Calculated properties

Formula & Symmetry & Functional & Calculated band gap [eV] \\
\hline
Zr5In & Cmmm & HISS & 0.00 \\